DFT results

r²SCAN+D3(BJ)-ATM run on B1 S4 Sr1 Y1 (No. 11), neutral S on the B site, 28-atom supercell, referenced to the pure elements finished: formation energy = 3.90 eV
r2SCAN run on Pd3MnS4 (P42/m) finished: DOS within ~0.4 eV of E_F = 0.320 states/eV per atom, spin polarisation in the vicinity of the Fermi level = 32.33 %, largest local spin magnetic moment μ_spin = 4.213 μB
WC run on Pd-Ni-Cu compound PdNiCu₂ (No. 166), (10-10) slab, 4.5 Å slab finished: magnetization M = 0.14 μ_B/atom
HSE06 run on Sc-Ru-Al compound Sc₃RuAl₂ (No. 123), neutral Sc on the Al site, 24-atom supercell, referenced to the pure elements (remark: doubtful: it includes the strain energy of another functional's geometry) finished: formation energy = 1.74 eV
vdW-DF2 run on potassium mercury aluminum sulfide KHg₂AlS₄ (No. 23) finished: calculated VBM–CBM gap = 1.53 eV
MACE-MPA-0 (machine-learned potential) run on O6 Si2 Ti1 (No. 9) finished: excess enthalpy over a mechanical mixture of C2/c SiO₂ and C2/c TiO₂ = 16.60 meV/atom
HSE06 run on Cd5S4Te (I-4m2), (100) surface, 8.5 Å film finished: calculated lowest direct band-gap energy E_dir = 1.798 eV [measured: CdS0.8Te0.2 (alloy, wurtzite, P63mc): optical gap = 2.0 eV (film, direct allowed transition, optical transmission)]
r2SCAN run on Mg2Cd4ZnSe7 (R3m), neutral Mg vacancy (site 1 of 2), 42-atom cell (remark: doubtful: the moment doesn't fit the electron count, so bands are partly filled on this k-mesh) finished: total spin magnetic moment of the cell = 1.75 μB, largest local spin magnetic moment μ_spin = 0.300 μB
HSE06 run on potassium cobalt tin oxide K₂CoSnO₄ (No. 82), neutral missing K atom (site 2 of 2), 32-atom supercell finished: calculated largest spacing between adjacent energy levels near the Fermi level = 1.954 eV, calculated highest occupied to lowest unoccupied eigenvalue gap = 0.000 eV, total spin magnetic moment of the cell = 13 μB, largest local spin magnetic moment μ_spin = 2.795 μB
LDA run on In2AlN3 (I-4m2), (100) surface, 5.1 Å film finished: EA = 4.89 eV
r2SCAN run on Y2ScCu3 (P4/mmm), neutral Y vacancy, 24-atom cell finished: DOS within ~0.4 eV of E_F = 0.742 states/eV per atom
PET-OMat-S (machine-learned potential) run on Hf-Sc-Rh-In compound Hf₂ScRh₂In₃ (No. 40) finished: enthalpy of formation = -0.60 eV per atom
PBEsol run on ordered Ge₀.₇₅Si₀.₂₅ (No. 122), (1 1 0) slab, film thickness: 15.9 Å, termination: H finished: surface formation energy with respect to the bulk and H₂ molecules = 0.322 J m-2
r²SCAN+SOC run on C4 Hf1 Si2 W1 (No. 156), (11-20) slab, 4.8 Å slab finished: work function φ = 4.00 eV
r²SCAN+D3(BJ)-ATM run on KNaC2 (Pnma) finished: hole effective mass (harmonic mean over directions) = 1.982 mₑ
WC run on zirconium niobium vanadium germanide ZrNbVGe₆ (No. 3) finished: DOS within ~0.4 eV of E_F = 0.365 states/eV per atom
rVV10 run on Mo1 S3 Se1 Ta1 (No. 1), substitutional W impurity at the Mo site (next to 3 S and 3 Se), 1/4 substitution finished: a-axis length = 3.330 Å, lattice parameter b = 5.776 Å, unit-cell parameter c = 12.90 Å, mean distance between the dopant and its 6 nearest neighbours = 2.512 Å, change in cell volume per atom = -0.036 %
r2SCAN run on Y-Ir-Au compound Y₄Ir₃Au (No. 123) finished: a-axis length = 3.409 Å, unit-cell parameter c = 14.27 Å, mass per unit volume = 11.31 g/cc, mean distance to the closest neighbouring atom = 2.968 Å, average distance between Au and its 14 nearest neighbours = 3.273 Å
r2SCAN run on Ta-W-Mo compound TaW₂Mo₈ (No. 12), (1 1 0) slab, 4.1 Å slab finished: surface energy = 3.27 J m-2
PBEsol run on CrB-type titanium monoboride finished: enthalpy of formation = -0.89 eV per atom [measured: TiB (Pnma): formation enthalpy = -160 kJ/mol (298 K)]
r²SCAN+D3(BJ)-ATM run on Ge2 In1 K1 O6 (No. 15), (0 0 1) slab, 5.4 Å slab finished: ionisation energy = 6.22 eV
PBEsol+D3(BJ) run on Bi1 Br1 O2 Sr1 (No. 11), (0 1 0) slab, 4.2 Å slab finished: ionisation energy = 6.09 eV
HSE06 run on orthorhombic nickel diselenide, (1 0 0) slab, 4.8 Å slab finished: DOS within ~0.2 eV of E_F = 0.666 states/eV per atom
HSE06 run on Cu2GeO3 (Cc), (010) surface, 10.6 Å film finished: ionisation energy = 6.60 eV